Relaxed structures from a DFT study of a neutral Se atom on Ge's site in clean Ge(001)-2×1, strained by −3.0% in its plane

They can include metastable forms and reference structures, such as a clean host or a free molecule. Learned potentials proposed many of the starting structures, and made any amorphous part.

A slab (Ge111H16Se), relaxed in r2SCAN+rVV10 with the first 32 atoms held:
128
Lattice="10.975 0 0 0 10.975 0 0 0 32.5" pbc="T T F"
H 3.304 0.56 6
H 8.791 0.56 6
H 4.928 2.184 6
H 10.415 2.184 6
H 0.56 3.304 6
H 6.047 3.304 6
H 2.184 4.928 6
H 7.671 4.928 6
H 3.304 6.047 6
H 8.791 6.047 6
H 4.928 7.671 6
H 10.415 7.671 6
H 0.56 8.791 6
H 6.047 8.791 6
H 2.184 10.415 6
H 7.671 10.415 6
Ge 4.116 1.372 7.026
Ge 9.603 1.372 7.026
Ge 1.372 4.116 7.026
Ge 6.859 4.116 7.026
Ge 4.116 6.859 7.026
Ge 9.603 6.859 7.026
Ge 1.372 9.603 7.026
Ge 6.859 9.603 7.026
Ge 0 0 8.47
Ge 5.487 0 8.47
Ge 2.744 2.744 8.47
Ge 8.231 2.744 8.47
Ge 0 5.487 8.47
Ge 5.487 5.487 8.47
Ge 2.744 8.231 8.47
Ge 8.231 8.231 8.47
Ge 1.372 1.372 9.904
Ge 6.859 1.372 9.911
Ge 4.116 4.116 9.91
Ge 9.603 4.116 9.904
Ge 1.372 6.859 9.911
Ge 6.86 6.86 9.903
Ge 4.116 9.603 9.904
Ge 9.603 9.603 9.91
Ge 2.744 0 11.342
Ge 0 2.744 11.342
Ge 8.231 5.488 11.342
Ge 5.488 8.231 11.342
Ge 8.231 -0.001 11.355
Ge 5.487 2.744 11.355
Ge 2.744 5.487 11.355
Ge -0.001 8.231 11.354
Ge 4.109 1.367 12.792
Ge 9.608 1.377 12.79
Ge 1.367 4.109 12.792
Ge 6.864 4.121 12.79
Ge 4.121 6.864 12.79
Ge 9.597 6.855 12.791
Ge 1.377 9.608 12.79
Ge 6.855 9.597 12.792
Ge 0.005 0.005 14.233
Ge 2.732 2.732 14.238
Ge 8.241 2.755 14.232
Ge 5.494 5.494 14.234
Ge 10.968 5.482 14.233
Ge 2.755 8.241 14.232
Ge 8.22 8.22 14.238
Ge 5.481 10.968 14.233
Ge 1.366 1.366 15.703
Ge 6.861 1.376 15.651
Ge 4.114 4.114 15.655
Ge 9.605 4.118 15.699
Ge 1.375 6.862 15.651
Ge 6.855 6.855 15.704
Ge 4.118 9.605 15.699
Ge 9.602 9.602 15.656
Ge 8.23 0.004 17.087
Ge 5.488 2.742 17.089
Ge 2.741 5.487 17.087
Ge 0.005 8.232 17.088
Ge 10.97 2.742 17.154
Ge 8.232 5.484 17.156
Ge 5.484 8.231 17.155
Ge 2.743 10.97 17.154
Ge 4.134 1.395 18.563
Ge 9.574 1.352 18.571
Ge 1.396 4.133 18.562
Ge 6.84 4.083 18.568
Ge 4.083 6.839 18.566
Ge 9.632 6.882 18.561
Ge 1.353 9.574 18.573
Ge 6.882 9.631 18.561
Ge 5.506 0.028 20.004
Ge 8.182 2.693 20.031
Ge 2.786 2.785 20.013
Ge 0.029 5.506 20.003
Ge 5.456 5.457 19.994
Ge 2.695 8.18 20.031
Ge 8.29 8.29 19.997
Ge 10.954 10.955 20.008
Ge 6.871 6.877 21.313
Ge 1.379 1.385 21.369
Ge 9.594 4.113 21.365
Ge 4.109 9.596 21.366
Ge 4.127 4.125 21.542
Ge 9.624 9.622 21.548
Ge 6.834 1.346 21.563
Ge 1.348 6.831 21.563
Ge 8.212 5.509 22.749
Ge 10.964 2.742 22.799
Ge 5.507 8.219 22.755
Ge 2.734 10.967 22.797
Ge 5.459 2.733 23.035
Ge 2.736 5.457 23.036
Ge 10.949 8.213 23.033
Ge 8.216 10.947 23.034
Ge 7.014 4.117 24.315
Ge 4.119 7.012 24.318
Ge 3.954 1.404 24.425
Ge 9.53 1.515 24.399
Ge 1.417 3.946 24.432
Ge 9.409 6.882 24.392
Ge 6.897 9.401 24.4
Ge 1.516 9.526 24.4
Ge 0.674 0.669 25.238
Ge 10.268 4.779 25.197
Ge 4.791 10.258 25.198
Se 5.835 5.832 25.656
Ge 8.552 3.152 26.04
Ge 3.155 8.551 26.041
Ge 2.351 2.338 26.092
Ge 7.698 7.683 26.062

A slab (Ge111H16Se), relaxed in r2SCAN+rVV10 with the first 32 atoms held:
128
Lattice="10.975 0 0 0 10.975 0 0 0 32.5" pbc="T T F"
H 3.304 0.56 6
H 8.791 0.56 6
H 4.928 2.184 6
H 10.415 2.184 6
H 0.56 3.304 6
H 6.047 3.304 6
H 2.184 4.928 6
H 7.671 4.928 6
H 3.304 6.047 6
H 8.791 6.047 6
H 4.928 7.671 6
H 10.415 7.671 6
H 0.56 8.791 6
H 6.047 8.791 6
H 2.184 10.415 6
H 7.671 10.415 6
Ge 4.116 1.372 7.026
Ge 9.603 1.372 7.026
Ge 1.372 4.116 7.026
Ge 6.859 4.116 7.026
Ge 4.116 6.859 7.026
Ge 9.603 6.859 7.026
Ge 1.372 9.603 7.026
Ge 6.859 9.603 7.026
Ge 0 0 8.47
Ge 5.487 0 8.47
Ge 2.744 2.744 8.47
Ge 8.231 2.744 8.47
Ge 0 5.487 8.47
Ge 5.487 5.487 8.47
Ge 2.744 8.231 8.47
Ge 8.231 8.231 8.47
Ge 1.372 1.372 9.904
Ge 6.86 1.372 9.911
Ge 4.115 4.115 9.91
Ge 9.603 4.116 9.904
Ge 1.372 6.86 9.911
Ge 6.859 6.859 9.903
Ge 4.116 9.603 9.904
Ge 9.603 9.603 9.911
Ge 2.744 0 11.342
Ge 0 2.744 11.342
Ge 8.231 5.488 11.341
Ge 5.488 8.231 11.341
Ge 8.232 0 11.356
Ge 5.487 2.744 11.355
Ge 2.744 5.487 11.355
Ge 0 8.232 11.356
Ge 4.11 1.366 12.791
Ge 9.609 1.377 12.792
Ge 1.366 4.11 12.791
Ge 6.864 4.122 12.79
Ge 4.122 6.864 12.79
Ge 9.597 6.854 12.792
Ge 1.377 9.609 12.792
Ge 6.854 9.597 12.792
Ge 0.012 0.012 14.237
Ge 2.737 2.737 14.234
Ge 8.236 2.751 14.232
Ge 5.501 5.501 14.235
Ge 10.963 5.476 14.234
Ge 2.751 8.237 14.232
Ge 8.225 8.225 14.237
Ge 5.476 10.963 14.234
Ge 1.375 1.375 15.705
Ge 6.858 1.368 15.65
Ge 4.119 4.119 15.65
Ge 9.599 4.112 15.701
Ge 1.368 6.858 15.65
Ge 6.863 6.863 15.707
Ge 4.112 9.599 15.701
Ge 9.606 9.606 15.657
Ge 8.233 0.005 17.089
Ge 5.488 2.743 17.082
Ge 2.743 5.488 17.081
Ge 0.005 8.233 17.089
Ge 10.97 2.743 17.156
Ge 8.237 5.489 17.159
Ge 5.489 8.237 17.159
Ge 2.743 10.97 17.156
Ge 9.584 1.343 18.576
Ge 4.144 1.391 18.56
Ge 1.392 4.143 18.559
Ge 6.84 4.083 18.56
Ge 4.083 6.84 18.56
Ge 9.636 6.886 18.569
Ge 1.344 9.583 18.576
Ge 6.887 9.636 18.568
Ge 5.539 0.057 20.019
Ge 8.209 2.717 20.015
Ge 2.753 2.753 19.991
Ge 5.44 5.44 19.989
Ge 0.058 5.538 20.019
Ge 2.717 8.209 20.015
Ge 8.275 8.275 20.002
Ge 10.921 10.921 20.035
Ge 6.851 6.853 21.309
Ge 1.358 1.359 21.372
Ge 9.618 4.13 21.358
Ge 4.13 9.619 21.358
Ge 4.093 4.093 21.512
Ge 6.894 1.378 21.571
Ge 1.378 6.894 21.571
Ge 9.59 9.589 21.59
Ge 8.279 5.566 22.736
Ge 5.564 8.279 22.739
Ge 2.755 0.004 22.793
Ge 0.002 2.756 22.793
Ge 5.441 2.724 23.006
Ge 2.724 5.44 23.006
Ge 10.953 8.203 23.086
Ge 8.204 10.952 23.086
Ge 6.922 4.216 24.248
Ge 4.217 6.919 24.251
Ge 4.161 1.216 24.432
Ge 9.742 1.35 24.408
Ge 1.217 4.158 24.431
Ge 9.47 6.807 24.446
Ge 6.808 9.469 24.447
Ge 1.355 9.739 24.406
Ge 2.045 2.043 25.238
Ge 9.007 3.497 25.288
Ge 3.5 9.004 25.289
Se 5.914 5.91 25.697
Ge 10.614 5.234 26.04
Ge 7.803 7.801 26.022
Ge 5.236 10.613 26.042
Ge 0.373 0.369 26.066

A slab (Ge111H16Se), relaxed in r2SCAN+rVV10 with the first 32 atoms held:
128
Lattice="10.975 0 0 0 10.975 0 0 0 32.5" pbc="T T F"
H 3.304 0.56 6
H 8.791 0.56 6
H 4.928 2.184 6
H 10.415 2.184 6
H 0.56 3.304 6
H 6.047 3.304 6
H 2.184 4.928 6
H 7.671 4.928 6
H 3.304 6.047 6
H 8.791 6.047 6
H 4.928 7.671 6
H 10.415 7.671 6
H 0.56 8.791 6
H 6.047 8.791 6
H 2.184 10.415 6
H 7.671 10.415 6
Ge 4.116 1.372 7.026
Ge 9.603 1.372 7.026
Ge 1.372 4.116 7.026
Ge 6.859 4.116 7.026
Ge 4.116 6.859 7.026
Ge 9.603 6.859 7.026
Ge 1.372 9.603 7.026
Ge 6.859 9.603 7.026
Ge 0 0 8.47
Ge 5.487 0 8.47
Ge 2.744 2.744 8.47
Ge 8.231 2.744 8.47
Ge 0 5.487 8.47
Ge 5.487 5.487 8.47
Ge 2.744 8.231 8.47
Ge 8.231 8.231 8.47
Ge 1.372 1.372 9.904
Ge 6.86 1.372 9.91
Ge 4.115 4.116 9.91
Ge 9.604 4.115 9.904
Ge 1.372 6.86 9.91
Ge 6.859 6.859 9.904
Ge 4.116 9.603 9.904
Ge 9.602 9.603 9.91
Ge 2.744 -0.001 11.342
Ge 0.001 2.744 11.344
Ge 8.23 5.486 11.341
Ge 5.489 8.231 11.344
Ge 8.231 0.001 11.356
Ge 5.487 2.743 11.353
Ge 2.743 5.488 11.355
Ge -0.001 8.231 11.354
Ge 4.11 1.367 12.79
Ge 9.609 1.377 12.793
Ge 1.367 4.112 12.793
Ge 6.863 4.12 12.79
Ge 4.121 6.864 12.791
Ge 9.597 6.853 12.788
Ge 1.377 9.607 12.79
Ge 6.855 9.599 12.794
Ge 0.013 0.009 14.236
Ge 2.739 2.737 14.234
Ge 8.236 2.75 14.233
Ge 5.497 5.496 14.234
Ge 10.961 5.478 14.235
Ge 2.749 8.237 14.233
Ge 8.228 8.225 14.234
Ge 5.475 10.966 14.236
Ge 1.375 1.377 15.701
Ge 6.86 1.367 15.655
Ge 4.122 4.113 15.657
Ge 9.595 4.115 15.701
Ge 1.368 6.856 15.653
Ge 6.86 6.864 15.697
Ge 4.106 9.604 15.701
Ge 9.614 9.599 15.656
Ge 5.494 2.74 17.095
Ge 2.738 5.479 17.084
Ge 0.012 8.232 17.099
Ge 5.483 8.233 17.147
Ge 8.236 10.968 17.085
Ge 2.74 0.003 17.161
Ge 10.968 2.742 17.15
Ge 8.228 5.495 17.155
Ge 9.585 1.336 18.563
Ge 4.141 1.395 18.573
Ge 1.383 4.138 18.563
Ge 6.837 4.098 18.57
Ge 4.078 6.843 18.55
Ge 9.625 6.887 18.568
Ge 1.346 9.592 18.586
Ge 6.879 9.626 18.558
Ge 5.539 0.04 20.017
Ge 2.743 2.748 20.006
Ge 8.217 2.715 19.999
Ge 5.419 5.448 19.996
Ge 0.044 5.539 20.017
Ge 2.728 8.209 20.016
Ge 8.262 8.273 20.008
Ge 10.919 10.931 20.042
Ge 6.847 6.841 21.331
Ge 1.362 1.35 21.395
Ge 9.687 4.048 21.358
Ge 4.162 9.591 21.373
Ge 6.918 1.357 21.544
Ge 4.036 4.144 21.523
Ge 1.374 6.893 21.549
Ge 9.56 9.605 21.583
Ge 8.327 5.519 22.683
Ge 5.541 8.216 22.818
Ge 2.775 10.947 22.79
Ge 0.016 2.694 22.881
Ge 5.382 2.669 22.906
Ge 2.675 5.484 23.048
Ge 10.944 8.224 23.037
Ge 8.271 0.05 23.113
Se 6.951 4.15 24.228
Ge 4.053 1.297 24.434
Ge 9.558 6.714 24.419
Ge 4.237 6.814 24.363
Ge 1.296 9.765 24.42
Ge 9.642 1.516 24.513
Ge 1.084 4.298 24.484
Ge 6.653 9.767 24.451
Ge 1.912 2.156 25.201
Ge 7.439 7.609 25.161
Ge 3.42 8.93 25.234
Ge 8.53 3.18 26.017
Ge 5.879 5.78 25.956
Ge 0.33 0.425 26.055
Ge 10.386 5.105 26.131
Ge 5.031 10.672 26.107

A slab (Ge111H16Se), relaxed in r2SCAN+rVV10 with the first 32 atoms held:
128
Lattice="10.975 0 0 0 10.975 0 0 0 32.5" pbc="T T F"
H 3.304 0.56 6
H 8.791 0.56 6
H 4.928 2.184 6
H 10.415 2.184 6
H 0.56 3.304 6
H 6.047 3.304 6
H 2.184 4.928 6
H 7.671 4.928 6
H 3.304 6.047 6
H 8.791 6.047 6
H 4.928 7.671 6
H 10.415 7.671 6
H 0.56 8.791 6
H 6.047 8.791 6
H 2.184 10.415 6
H 7.671 10.415 6
Ge 4.116 1.372 7.026
Ge 9.603 1.372 7.026
Ge 1.372 4.116 7.026
Ge 6.859 4.116 7.026
Ge 4.116 6.859 7.026
Ge 9.603 6.859 7.026
Ge 1.372 9.603 7.026
Ge 6.859 9.603 7.026
Ge 0 0 8.47
Ge 5.487 0 8.47
Ge 2.744 2.744 8.47
Ge 8.231 2.744 8.47
Ge 0 5.487 8.47
Ge 5.487 5.487 8.47
Ge 2.744 8.231 8.47
Ge 8.231 8.231 8.47
Ge 1.371 1.373 9.904
Ge 6.86 1.371 9.91
Ge 4.115 4.116 9.91
Ge 9.603 4.115 9.904
Ge 1.372 6.859 9.91
Ge 6.859 6.86 9.904
Ge 4.116 9.603 9.904
Ge 9.603 9.603 9.91
Ge 2.743 0 11.341
Ge 0 2.745 11.344
Ge 8.23 5.487 11.341
Ge 5.488 8.232 11.344
Ge 8.231 0 11.355
Ge 5.487 2.743 11.353
Ge 2.744 5.488 11.356
Ge 0 8.231 11.354
Ge 4.11 1.367 12.79
Ge 9.608 1.377 12.791
Ge 1.368 4.111 12.794
Ge 6.864 4.12 12.79
Ge 4.12 6.866 12.793
Ge 9.597 6.853 12.789
Ge 1.376 9.608 12.79
Ge 6.855 9.598 12.793
Ge 0.006 0.005 14.233
Ge 2.735 2.731 14.236
Ge 8.24 2.754 14.234
Ge 5.494 5.493 14.233
Ge 10.968 5.484 14.234
Ge 2.753 8.244 14.236
Ge 8.222 8.217 14.235
Ge 5.48 10.97 14.234
Ge 1.373 1.363 15.701
Ge 6.857 1.378 15.656
Ge 4.111 4.116 15.655
Ge 9.607 4.117 15.697
Ge 1.368 6.87 15.656
Ge 6.858 6.851 15.701
Ge 4.12 9.607 15.701
Ge 9.601 9.599 15.653
Ge 0.001 2.74 17.147
Ge 5.484 2.749 17.095
Ge 2.737 5.492 17.085
Ge 0.001 8.241 17.099
Ge 8.223 10.968 17.083
Ge 8.238 5.485 17.155
Ge 5.485 8.225 17.15
Ge 2.745 10.971 17.161
Ge 9.586 1.334 18.55
Ge 4.137 1.398 18.573
Ge 1.394 4.137 18.558
Ge 6.841 4.093 18.57
Ge 4.08 6.842 18.564
Ge 9.629 6.882 18.569
Ge 1.36 9.577 18.586
Ge 6.881 9.615 18.562
Ge 5.491 0 20.004
Ge 8.19 2.675 19.995
Ge 2.782 2.796 20.016
Ge 0.04 5.518 20.01
Ge 5.458 5.473 19.999
Ge 2.699 8.176 20.042
Ge 8.281 8.276 20.017
Ge 10.952 10.958 20.016
Ge 9.587 4.098 21.332
Ge 1.361 1.415 21.372
Ge 6.795 6.938 21.359
Ge 4.098 9.591 21.393
Ge 6.886 1.294 21.523
Ge 4.098 4.175 21.544
Ge 9.634 9.606 21.55
Ge 1.372 6.817 21.583
Ge 8.265 5.579 22.685
Ge 2.72 0.027 22.786
Ge 10.963 2.791 22.819
Ge 5.41 2.639 22.907
Ge 5.44 8.244 22.878
Ge 10.965 8.202 23.036
Ge 8.224 10.907 23.048
Ge 2.792 5.53 23.113
Se 6.887 4.212 24.23
Ge 4.036 1.312 24.435
Ge 9.549 1.498 24.366
Ge 9.454 6.819 24.421
Ge 1.529 9.536 24.415
Ge 1.531 3.912 24.451
Ge 4.255 6.903 24.513
Ge 7.035 9.317 24.481
Ge 0.693 0.685 25.23
Ge 10.347 4.699 25.161
Ge 4.892 10.146 25.2
Ge 8.516 3.141 25.957
Ge 5.918 5.791 26.02
Ge 2.436 2.291 26.107
Ge 7.843 7.647 26.131
Ge 3.16 8.567 26.053

A slab (Ge111H16Se), relaxed in r2SCAN+rVV10 with the first 32 atoms held:
128
Lattice="10.975 0 0 0 10.975 0 0 0 32.5" pbc="T T F"
H 3.304 0.56 6
H 8.791 0.56 6
H 4.928 2.184 6
H 10.415 2.184 6
H 0.56 3.304 6
H 6.047 3.304 6
H 2.184 4.928 6
H 7.671 4.928 6
H 3.304 6.047 6
H 8.791 6.047 6
H 4.928 7.671 6
H 10.415 7.671 6
H 0.56 8.791 6
H 6.047 8.791 6
H 2.184 10.415 6
H 7.671 10.415 6
Ge 4.116 1.372 7.026
Ge 9.603 1.372 7.026
Ge 1.372 4.116 7.026
Ge 6.859 4.116 7.026
Ge 4.116 6.859 7.026
Ge 9.603 6.859 7.026
Ge 1.372 9.603 7.026
Ge 6.859 9.603 7.026
Ge 0 0 8.47
Ge 5.487 0 8.47
Ge 2.744 2.744 8.47
Ge 8.231 2.744 8.47
Ge 0 5.487 8.47
Ge 5.487 5.487 8.47
Ge 2.744 8.231 8.47
Ge 8.231 8.231 8.47
Ge 1.372 1.372 9.904
Ge 6.86 1.372 9.91
Ge 4.115 4.117 9.91
Ge 9.603 4.115 9.904
Ge 1.372 6.859 9.91
Ge 6.859 6.859 9.904
Ge 4.116 9.602 9.904
Ge 9.603 9.603 9.91
Ge 2.745 0.001 11.342
Ge -0.001 2.742 11.343
Ge 8.231 5.488 11.341
Ge 5.487 8.23 11.343
Ge 8.232 0 11.355
Ge 5.487 2.744 11.353
Ge 2.743 5.488 11.355
Ge 0.001 8.232 11.355
Ge 4.112 1.368 12.79
Ge 9.608 1.376 12.795
Ge 1.366 4.11 12.791
Ge 6.863 4.121 12.789
Ge 4.119 6.864 12.794
Ge 9.598 6.854 12.79
Ge 1.378 9.61 12.79
Ge 6.855 9.597 12.79
Ge 0.008 0.004 14.237
Ge 2.733 2.733 14.234
Ge 8.24 2.757 14.234
Ge 5.493 5.491 14.235
Ge 10.968 5.481 14.233
Ge 2.752 8.244 14.237
Ge 8.223 8.22 14.234
Ge 5.483 10.969 14.231
Ge 1.37 1.372 15.702
Ge 6.866 1.37 15.653
Ge 4.114 4.11 15.657
Ge 9.603 4.122 15.701
Ge 1.371 6.862 15.654
Ge 6.856 6.858 15.699
Ge 4.117 9.612 15.7
Ge 9.608 9.592 15.657
Ge 8.247 0.001 17.085
Ge 5.485 2.731 17.088
Ge 2.745 5.492 17.086
Ge 0 8.222 17.104
Ge 5.488 8.237 17.149
Ge 2.741 0 17.159
Ge 10.974 2.748 17.152
Ge 8.233 5.496 17.157
Ge 9.596 1.343 18.57
Ge 4.131 1.397 18.578
Ge 6.835 4.089 18.551
Ge 1.387 4.153 18.559
Ge 4.081 6.856 18.56
Ge 9.62 6.883 18.59
Ge 1.349 9.58 18.575
Ge 6.892 9.629 18.554
Ge 5.512 0.006 20.004
Ge 8.189 2.699 19.995
Ge 2.763 2.792 20.008
Ge 0.025 5.508 20.031
Ge 5.455 5.467 19.976
Ge 2.687 8.184 20.032
Ge 8.281 8.304 20.03
Ge 10.969 10.952 20.03
Ge 6.876 6.845 21.335
Ge 1.395 1.386 21.393
Ge 9.646 4.018 21.368
Ge 4.123 9.571 21.373
Ge 6.885 1.328 21.529
Ge 4.078 4.191 21.515
Ge 1.342 6.861 21.579
Ge 9.631 9.633 21.582
Ge 8.417 5.596 22.696
Ge 2.819 0.029 22.799
Ge 5.515 8.191 22.801
Ge 0.057 2.736 22.884
Ge 5.39 2.685 22.889
Ge 8.275 0.046 23.074
Ge 2.671 5.448 23.069
Ge 10.961 8.241 23.082
Se 6.939 4.273 24.199
Ge 3.924 7.075 24.391
Ge 6.88 9.491 24.382
Ge 1.477 9.7 24.394
Ge 3.963 1.512 24.487
Ge 9.453 1.658 24.508
Ge 1.218 4.113 24.5
Ge 9.593 6.745 24.493
Ge 0.645 0.865 25.234
Ge 6.129 6.467 25.193
Ge 4.784 10.344 25.232
Ge 7.961 7.897 26.012
Ge 2.327 2.512 26.073
Ge 8.572 3.395 26.082
Ge 10.56 5.12 26.06
Ge 3.061 8.712 26.086

A slab (Ge111H16Se), relaxed in r2SCAN+rVV10 with the first 32 atoms held:
128
Lattice="10.975 0 0 0 10.975 0 0 0 32.5" pbc="T T F"
H 3.304 0.56 6
H 8.791 0.56 6
H 4.928 2.184 6
H 10.415 2.184 6
H 0.56 3.304 6
H 6.047 3.304 6
H 2.184 4.928 6
H 7.671 4.928 6
H 3.304 6.047 6
H 8.791 6.047 6
H 4.928 7.671 6
H 10.415 7.671 6
H 0.56 8.791 6
H 6.047 8.791 6
H 2.184 10.415 6
H 7.671 10.415 6
Ge 4.116 1.372 7.026
Ge 9.603 1.372 7.026
Ge 1.372 4.116 7.026
Ge 6.859 4.116 7.026
Ge 4.116 6.859 7.026
Ge 9.603 6.859 7.026
Ge 1.372 9.603 7.026
Ge 6.859 9.603 7.026
Ge 0 0 8.47
Ge 5.487 0 8.47
Ge 2.744 2.744 8.47
Ge 8.231 2.744 8.47
Ge 0 5.487 8.47
Ge 5.487 5.487 8.47
Ge 2.744 8.231 8.47
Ge 8.231 8.231 8.47
Ge 1.372 1.372 9.903
Ge 6.859 1.372 9.911
Ge 4.116 4.115 9.911
Ge 9.603 4.116 9.904
Ge 1.371 6.86 9.911
Ge 6.86 6.859 9.903
Ge 4.115 9.603 9.904
Ge 9.603 9.603 9.911
Ge 2.743 -0.001 11.342
Ge 0.001 2.744 11.341
Ge 8.231 5.488 11.343
Ge 5.488 8.231 11.34
Ge 8.232 0.001 11.355
Ge 5.488 2.743 11.357
Ge 2.745 5.488 11.353
Ge 0 8.232 11.357
Ge 4.109 1.364 12.792
Ge 9.609 1.379 12.79
Ge 1.368 4.111 12.788
Ge 6.864 4.122 12.793
Ge 4.121 6.866 12.789
Ge 9.599 6.853 12.794
Ge 1.376 9.611 12.794
Ge 6.856 9.596 12.789
Ge 0.006 0.013 14.237
Ge 2.734 2.735 14.233
Ge 8.243 2.756 14.234
Ge 5.495 5.499 14.234
Ge 10.971 5.477 14.235
Ge 2.752 8.239 14.233
Ge 8.223 8.223 14.236
Ge 5.479 10.961 14.232
Ge 6.863 1.368 15.645
Ge 1.368 1.379 15.705
Ge 4.112 4.117 15.651
Ge 9.609 4.118 15.705
Ge 1.374 6.859 15.655
Ge 6.86 6.86 15.703
Ge 4.116 9.599 15.702
Ge 9.605 9.603 15.657
Ge 8.23 0.003 17.088
Ge 5.495 2.745 17.072
Ge 2.742 5.484 17.092
Ge 0.005 8.233 17.09
Ge 2.739 10.973 17.148
Ge -0.001 2.749 17.171
Ge 8.246 5.5 17.156
Ge 5.487 8.228 17.16
Ge 4.14 1.401 18.542
Ge 6.854 4.082 18.545
Ge 9.583 1.336 18.577
Ge 1.379 4.165 18.587
Ge 4.088 6.829 18.573
Ge 9.63 6.9 18.577
Ge 1.351 9.582 18.568
Ge 6.89 9.626 18.566
Ge 5.484 0.016 19.994
Ge 8.206 2.718 20.015
Ge 2.765 2.757 19.991
Ge 0.015 5.543 20.05
Ge 5.503 5.456 19.993
Ge 2.699 8.189 20.01
Ge 8.273 8.285 20.024
Ge 10.932 10.921 20.025
Ge 1.359 1.37 21.353
Ge 9.594 4.111 21.397
Ge 6.882 6.86 21.364
Ge 4.137 9.552 21.364
Ge 6.911 1.284 21.508
Ge 4.067 4.177 21.487
Ge 1.361 6.895 21.579
Ge 9.584 9.628 21.594
Ge 2.755 10.959 22.733
Ge 0.031 2.759 22.797
Ge 8.315 5.581 22.805
Ge 5.569 8.261 22.794
Se 5.549 2.807 23.016
Ge 2.788 5.557 23.059
Ge 10.956 8.259 23.111
Ge 8.217 10.974 23.151
Ge 4.169 1.132 24.38
Ge 9.702 1.489 24.433
Ge 1.29 4.183 24.375
Ge 4.294 6.929 24.402
Ge 1.304 9.853 24.437
Ge 9.553 6.792 24.491
Ge 6.873 9.416 24.471
Ge 6.895 4.725 24.678
Ge 2.097 2.087 25.214
Ge 3.459 9.069 25.189
Ge 8.975 3.646 25.318
Ge 10.741 5.209 26.034
Ge 7.778 7.681 26.032
Ge 5.291 10.599 26.017
Ge 0.357 0.504 26.092
Ge 5.668 6.025 26.293

A slab (Ge111H16Se), relaxed in r2SCAN+rVV10 with the first 32 atoms held:
128
Lattice="10.975 0 0 0 10.975 0 0 0 32.5" pbc="T T F"
H 3.304 0.56 6
H 8.791 0.56 6
H 4.928 2.184 6
H 10.415 2.184 6
H 0.56 3.304 6
H 6.047 3.304 6
H 2.184 4.928 6
H 7.671 4.928 6
H 3.304 6.047 6
H 8.791 6.047 6
H 4.928 7.671 6
H 10.415 7.671 6
H 0.56 8.791 6
H 6.047 8.791 6
H 2.184 10.415 6
H 7.671 10.415 6
Ge 4.116 1.372 7.026
Ge 9.603 1.372 7.026
Ge 1.372 4.116 7.026
Ge 6.859 4.116 7.026
Ge 4.116 6.859 7.026
Ge 9.603 6.859 7.026
Ge 1.372 9.603 7.026
Ge 6.859 9.603 7.026
Ge 0 0 8.47
Ge 5.487 0 8.47
Ge 2.744 2.744 8.47
Ge 8.231 2.744 8.47
Ge 0 5.487 8.47
Ge 5.487 5.487 8.47
Ge 2.744 8.231 8.47
Ge 8.231 8.231 8.47
Ge 1.372 1.372 9.904
Ge 6.859 1.373 9.911
Ge 4.115 4.116 9.911
Ge 9.603 4.116 9.903
Ge 1.372 6.86 9.911
Ge 6.86 6.859 9.904
Ge 4.115 9.603 9.903
Ge 9.604 9.603 9.911
Ge 2.743 -0.001 11.342
Ge 0 2.744 11.34
Ge 8.232 5.487 11.343
Ge 5.488 8.232 11.341
Ge 8.232 0.001 11.353
Ge 5.487 2.744 11.357
Ge 2.744 5.488 11.355
Ge 0.001 8.231 11.357
Ge 4.108 1.366 12.792
Ge 9.61 1.377 12.789
Ge 1.364 4.112 12.789
Ge 6.866 4.121 12.793
Ge 4.123 6.865 12.79
Ge 9.597 6.855 12.794
Ge 1.379 9.607 12.794
Ge 6.854 9.599 12.788
Ge 0.007 0.009 14.234
Ge 2.73 2.735 14.232
Ge 8.242 2.751 14.234
Ge 5.499 5.5 14.234
Ge 10.967 5.479 14.236
Ge 2.756 8.238 14.237
Ge 8.221 8.227 14.235
Ge 5.479 10.965 14.233
Ge 4.111 4.119 15.644
Ge 1.368 1.372 15.702
Ge 6.861 1.368 15.651
Ge 9.603 4.116 15.703
Ge 1.371 6.861 15.656
Ge 6.861 6.865 15.705
Ge 4.123 9.599 15.705
Ge 9.603 9.605 15.656
Ge 5.489 2.751 17.072
Ge 2.746 5.486 17.087
Ge 0.001 8.236 17.089
Ge 2.742 10.97 17.148
Ge 8.228 10.974 17.093
Ge 10.971 2.744 17.16
Ge 8.243 5.502 17.155
Ge 5.493 8.231 17.171
Ge 4.145 1.397 18.542
Ge 6.826 4.11 18.545
Ge 9.572 1.344 18.574
Ge 1.394 4.147 18.565
Ge 4.079 6.839 18.576
Ge 9.644 6.886 18.578
Ge 1.35 9.582 18.567
Ge 6.91 9.611 18.588
Ge 5.502 0.023 19.992
Ge 2.76 2.743 19.993
Ge 8.2 2.76 19.995
Ge 0.054 5.529 20.025
Ge 5.463 5.464 20.014
Ge 2.69 8.188 20.024
Ge 10.934 10.93 20.01
Ge 8.288 8.247 20.051
Ge 1.322 1.395 21.363
Ge 9.606 4.138 21.366
Ge 6.858 6.848 21.397
Ge 4.116 9.589 21.352
Ge 6.922 1.323 21.49
Ge 4.029 4.17 21.508
Ge 1.398 6.841 21.593
Ge 9.641 9.592 21.58
Ge 2.733 0.014 22.73
Ge 0.033 2.827 22.796
Ge 8.329 5.572 22.807
Ge 5.507 8.262 22.796
Se 5.555 2.812 23.017
Ge 8.305 0.046 23.061
Ge 0.029 8.214 23.112
Ge 2.744 5.476 23.151
Ge 3.881 1.429 24.377
Ge 9.674 1.554 24.406
Ge 4.235 6.96 24.432
Ge 1.626 9.539 24.434
Ge 6.93 9.523 24.373
Ge 1.187 4.133 24.472
Ge 9.541 6.809 24.493
Ge 7.469 4.152 24.679
Ge 0.843 0.721 25.185
Ge 4.835 10.332 25.212
Ge 6.391 6.234 25.318
Ge 2.374 2.553 26.015
Ge 10.432 5.039 26.04
Ge 7.957 7.999 26.032
Ge 3.251 8.593 26.09
Ge 8.772 2.932 26.295
